Simulation summary

Q: What does DFT (PBEsol) give for the band of the Si-O stretch of OH bonded to Si (mixed with the motion of the slab's own bonds; 3 modes per cell) at the reacting site after the step O-H* + SiMe3(NMe2) → O-SiMe3* + HNMe2 on Q³ α-cristobalite SiO2(101) surface (4.9 SiOH nm⁻²) (supercell cross-section 1.6 nm²) (remark: such values missed their lab check in r2SCAN+rVV10; the product may have lower forms)?
A: The intensity-weighted average harmonic wavenumber is 953 cm^-1.

Task: estimate the r²SCAN with half a core hole result for an O atom (of a hydroxyl; neighbours Ga at 2.00 Å (which has 5 O), In at 2.13 Å (5 O), In at 2.47 Å (5 O); H at 1.000 Å; 1.0 Å from the defect) at interstitial H (charge +1; as a hydroxyl; nearest metals Zn at 2.5 Å, Ga at 2.5 Å, Zn at 2.5 Å, In at 2.7 Å and In at 2.7 Å) in amorphous In-Ga-Zn oxide (In:Ga:Zn = 2:1:2) (1 eV broadening, energy scale calibrated to ZnO's measured peak) (remark: not checked against measurements; a learned potential made the glass; includes a lasting rearrangement of the glass).
Answer: O K-edge absorption intensity at the top of peak 1 of 2 (as a cross section) 0.65 Mb and X-ray absorption cross-section σ at the 2nd of 2 O K-edge peaks 1.50 Mb

Task: estimate the RPBE//rev-vdW-DF2 result for the dissociation of adsorbed N2O to adsorbed N2 and O on Mo(110) with 2.3 preadsorbed acetylacetonate ligands per nm² (1.75 nm² cell, acac: acetylacetonate) (remark: not checked against measurements; the layer rearranges into a higher form than its reference, and a lower one may exist; an adsorbed state may be short-lived; it may split as it lands; the layer has a lower arrangement that the search missed).
Answer: energy of reaction with all species adsorbed separately -2.76 eV

Q: What does DD-PBE0 on HSE06 geometries give for a substitutional vanadium impurity at the Si site in 4H-SiC (4H, Si(k) site, q = 0, S = 1/2, approx. Cs symmetry)?
A: The spin population summed over all C atoms is -0.05 electrons, the spin population summed over all Si atoms is 0.07 electrons and the spin population summed over all V atoms is 0.98 electrons.

Task: estimate the HSE06 hybrid DFT result for a V_O complex with 2 N replacing 2 neighboring O, near the a-Al2O3/a-InGaZnO4 interface (0.4 Å into the a-Al2O3 from interface 2) (remark: one site in one model; involves a charge at which two N have bonded as N2 or its anion; includes a wider rearrangement of the stack; an unsure charge correction; this method missed its lab check).
Answer: E(+6/+5) − EV, with EV of amorphous InGaZnO4 1.97 eV and E(+5/+3) − EV, with EV of amorphous InGaZnO4 2.06 eV

Task: estimate the r²SCAN+rVV10 result for the etch step (*Ge)(*GeF)(*Si)SiF → (*Ge)(*Si)SiF2 + *Ge (F moving from its neighbour; once the site has reacted with 1 F2) on bare Si0.5Ge0.5(100) with buckled dimers (p(2×2)) (supercell cross-section 1.22 nm²) (remark: one random arrangement of the alloy).
Answer: dipole change Δμ per cell along the outward surface normal (TS minus starting surface) 0.11 e Å, TS Hirshfeld charge (reacting Si atom) 0.22 e, TS Hirshfeld charge (reacting Ge atom) 0.15 e, TS Hirshfeld charge (reacting F atom) -0.21 e and Δμz per cell (surface with adsorbed products − initial surface, z pointing out of the surface) 0.20 e Å

Q: What does HSE06 + transition-state theory with r²SCAN prefactors give for H at an interstitial site in amorphous In-Sn oxide (In:Sn = 5:1 at. ratio) (average over sites) (remark: a learned potential made the glass; not checked against measurements; in r2SCAN it would probably ionise first at most sites; a larger cell would probably lower r2SCAN's barrier at some sites)?
A: The log10 of the jump rate in Hz at 100 °C, lowest-barrier H hop between metal neighbours, charge state -1 is 2.3, the log10 of the jump rate in Hz at 250 °C, lowest-barrier H hop between metal neighbours, charge state -1 is 5.6 and the log10 of the jump rate in Hz at 400 °C, lowest-barrier H hop between metal neighbours, charge state -1 is 7.4.

Q: What does HSE06 hybrid DFT give for Ba-W co-doped m-HfO2 (P21/c), 3.12 cat% Ba and 3.12 cat% W (cell and ions relaxed to zero stress, single Hf30BaWO64 SQS cell)?
A: The orientationally averaged static dielectric constant, clamped cell is 19.1, the lowest eigenvalue of the clamped static dielectric tensor is 15.6, the intermediate principal component of the static permittivity tensor (clamped) is 19.6 and the largest eigenvalue of the static dielectric tensor at fixed strain is 22.0.

Task: estimate the r²SCAN on HSE06 geometries result for Zn on Ga's site next to Zn on Ga's site in wurtzite GaN (space group P63mc) (charge -1, spin 1/2, about Cs symmetry, nucleus: N with 3 Ga at 1.92 to 1.93 Å and 1 Zn at 2.02 Å, 3.21 Å from the atom with the most spin, mean of 2 alike) (remark: the sign means little, as η is near 1).
Answer: ¹⁴N NQCC 0.45 MHz

Q: What does HISS give for H at an interstitial site in amorphous In-W oxide (In:W = 14:1 at. ratio) (156-atom cell, configuration 2, Fermi energy at the conduction band edge, ½H2 reference) (remark: a learned potential made the glass; not checked against measurements; includes a lasting rearrangement of the glass)?
A: The most-stable-site formation energy (charge -1, OH plus two adjacent trapped electrons) is -0.09 eV.

Q: What does r2SCAN meta-GGA give for a Zn atom (neighbours O at 1.96, 2.00 and 2.03 Å; H at 1.64 Å; nearest metal Zn at 2.92 Å; 1.64 Å from the defect) at two interstitial H from a split H2 (charge 0; as one H on metal and a hydroxyl; the metals nearest to either H are Zn at 1.6 Å, Zn at 1.7 Å, In at 2.6 Å, Zn at 2.6 Å and In at 2.6 Å) in amorphous In-Zn oxide (In:Zn = 2:1) (remark: not checked against measurements; a learned potential made the glass; with the core hole its sign may differ)?
A: The Zn 1s binding energy shift in the initial-state approximation, relative to the Zn mean in the pristine film is 0.61 eV and the initial-state Zn 1s core-level shift (CLS) from the same atom's binding energy in the pristine structure is 0.08 eV.

Q: What does harmonic transition-state theory on optB88-vdW//rev-vdW-DF2 give for the reaction Rh(C2H4)2(acac)* → Rh(C2H4)2* + acac* on Rh(211) precovered with 7.9 O per nm² (1.78 nm² cell, acac: acetylacetonate) (remark: the same calculation in rev-vdW-DF2 missed its lab check on clean surfaces' barriers; the barrier may be too high, as the path starts above the reactants' lowest state; the saddle has no imaginary mode on a rigid slab; the layer rearranges into a higher form than its reference, and a lower one may exist; any barrier to entering the layer is left out; DFT didn't follow the whole path; may be too fast, as any rise to the separated fragments isn't counted)?
A: The common logarithm of the reaction probability per surface collision from the gas phase at 300 °C, layer blocking not included is -2.9.

Task: estimate the rev-vdW-DF2 result for an AlCl overlayer on the Al/Cu-terminated θ-CuAl2(101) surface (cell cross-section 1.41 nm^2) (remark: not checked against measurements).
Answer: average adsorption energy per adsorbate at a coverage of 0.7 nm⁻² (negative if bound) -1.90 eV, average adsorption energy per adsorbate at a coverage of 4.3 nm⁻² (negative if bound) -1.99 eV, average adsorption energy per adsorbate at a coverage of 5.7 nm⁻² (negative if bound) -1.99 eV, average adsorption energy per adsorbate at a coverage of 7.1 nm⁻² (negative if bound) -1.99 eV, average adsorption energy per adsorbate at a coverage of 8.5 nm⁻² (negative if bound) -1.97 eV and average adsorption energy per adsorbate at a coverage of 9.9 nm⁻² (negative if bound) -1.89 eV

Q: What does r²SCAN+rVV10//rev-vdW-DF2 give for the reaction Ir(MeCp)(chd)* → Ir(cyclo[C(CH2)CHCHCHCH])(chd)* + H* on Ir(111) precovered with 5.6 CO per nm² (1.61 nm² cell, chd: 1,3-cyclohexadiene) (remark: the same calculation in rev-vdW-DF2 missed its lab check on clean surfaces' barriers; includes a transfer of charge that depends on the cell, and is probably overstated)?
A: The transition-state energy relative to the adsorbed reactant is 0.48 eV.

Q: What does r2SCAN meta-GGA give for a Zn atom (neighbours O at 1.97, 1.97, 1.98 and 2.01 Å; nearest metal Zn at 2.84 Å; 2.41 Å from the defect) at interstitial H (charge +1; as a hydroxyl; nearest metals Zn at 2.4 Å, In at 2.5 Å, In at 2.6 Å, In at 2.7 Å and In at 3.0 Å) in amorphous multicomponent oxide with In, Ga and Zn cations in a mole ratio of 5:1:6 (remark: such values missed their lab check; a learned potential made the glass; the structure isn't a minimum in HSE06)?
A: The electric quadrupole interaction constant C_Q(⁶⁷Zn) is 30.8 MHz and the EFG tensor asymmetry is 0.22.

Task: estimate the rev-vdW-DF2 result for the band of the symmetric Si-Cl stretch of Cl bonded to Si (mixed with the Si-Si stretch of SiH bonded to two Cl and Si; one mode per cell) at the reacting site after the step SiHCl3(g) → SiHCl2* + Cl* (at the two atoms of one dimer (bare Si and bare Si)) on Cl/Si(001)-(2×1) (fully covered apart from the reacting sites) (supercell cross-section 2.4 nm²) (remark: the product may have lower forms).
Answer: vibrational frequency in the harmonic approximation 527 cm^-1

Q: What does r²SCAN on r²SCAN+rVV10 geometries give for hexagonal 2H-MoS2 (P63/mmc) with Mo sites 4.17% occupied by Ti (7.7×10²⁰ dopants/cm³) (non-SOC calculation, bulk layered phase, ordered array of charge-neutral dopants, undoped lattice constants from r2SCAN+rVV10) (remark: not checked against measurements)?
A: The calculated Eg (undoped host) is 1.030 eV.

Task: estimate the r2SCAN meta-GGA result for an O atom (bonded to 2 Ga and 1 Zn; to 2 Ga and 2 Zn without the defect; 2.79 Å from the defect) at an O vacancy holding two H (charge 0; as two H on metals; the missing O was bonded to 2 Ga and 1 Zn; nearest metals Ga at 1.8 Å, Zn at 2.0 Å, Ga at 2.8 Å, Zn at 3.2 Å and Zn at 3.3 Å) in amorphous Ga-Zn mixed oxide with a molar Ga-to-Zn ratio of 1:5 (remark: such values missed their lab check; a learned potential made the glass; includes a lasting rearrangement of the glass; the sign means little, as η is near 1).
Answer: ¹⁷O quadrupolar coupling constant C_Q -5.18 MHz and EFG tensor asymmetry 0.96

Q: What does PBEsol on HSE06 geometries give for a substitutional Al impurity at the Ge site complexed with a substitutional F impurity at the O site (Al_Ge–F_O) in alpha-quartz GeO2 (charge -1, spin 1/2, about C1 symmetry, nucleus: O with 1 Ge at 1.71 Å and 1 Al at 1.74 Å, 3.23 Å from the atom with the most spin) (remark: this charge is never the stable one)?
A: The ¹⁷O isotropic hyperfine coupling constant is -25.7 MHz, the axial component of the ¹⁷O hyperfine tensor, (A∥ − A_iso)/2 is -0.83 MHz, the CQ(¹⁷O) is -6.61 MHz and the spin-up minus spin-down electron count in the atom's Voronoi cell is 0.019 electrons.

Task: estimate the PBE0-D3(BJ)//ωB97X-D3(BJ) result for the product complex of the gas-phase abstraction Al(N(CH3)2)3 + O → Al(CH3NCH2)(N(CH3)2)2 + OH (spin triplet) (remark: not checked against measurements).
Answer: relative enthalpy at 298 K (vs. separated reactants) -361.9 kJ mol⁻¹

Task: estimate the TASK result for an As dangling bond (backed by one As, one Ga and one In) with added NH2 near the interface of Al2O3 on As-terminated In0.5Ga0.5As(001) (1.3 Å from interface 2 on the In0.5Ga0.5As side, bottom As-terminated In0.5Ga0.5As(001) surface in contact with Al2O3) (remark: one site in one model; a lower structure may be missing; the passivant also bonds to other atoms; the defect moves or rebonds away from this site; its depth differs with its charge; the same calculation in HSE06 missed its lab check).
Answer: 0/-2 trap level above the In0.5Ga0.5As valence band edge 0.53 eV

Q: What does DD-RSH-CAM give for Li in an interstitial position (Li_i) in cubic ordered ZnSe0.25S0.75 (space group P-43m) (chemically ordered alloy) (remark: a lower state may be missing; this method missed its lab check)?
A: The highest stable charge q is 1 e and the lowest value of q among the stable charge states is 0.00 e.

Q: What does r²SCAN+rVV10 give for a freestanding polar orthorhombic (Pmn2_1) HfO2 (011) slab with 5 cation layers (indexed on a 3.4 × 5.1 × 3.8 Å cell, at -3% biaxial strain, bare, faces named by its polarization as cut) (remark: not checked against measurements; the film left that phase as it relaxed, and what it became depends on the search)?
A: The mean Bader charge of the cations in cation layer 1 from the face the polarization points toward is 2.62 e, the mean Bader charge of the cations in cation layer 2 from the face the polarization points toward is 2.65 e, the mean Bader charge of the cations in cation layer 3 from the face the polarization points toward is 2.64 e, the mean Bader charge of the cations in cation layer 4 from the face the polarization points toward is 2.65 e and the mean Bader charge of the cations in cation layer 5 from the face the polarization points toward is 2.62 e.

Task: estimate the HSE06 hybrid DFT result for La on Zr's site next to a vacancy of O in ZrSiO4 (space group I41/amd) (in its lowest form at each charge) (remark: not checked against measurements).
Answer: Ω_rel for q = -1 with EF at the valence-band maximum 12.2 Å³, defect relaxation volume in charge state -1 at EF = E_CBM 7.8 Å³, strain derivative of the defect formation energy, dE_f/dε, for biaxial tension in the (001) plane, q = -1, EF at the VBM -209 meV/%, strain derivative of the defect formation energy for uniaxial stress along [100] (tensile strain positive), charge state -1, EF at the VBM, minimum over defect orientations -126 meV/% and max. dE_f/dε over orientations (uniaxial stress ∥ [100], tensile ε > 0, q = -1, EF = E_VBM) -74 meV/%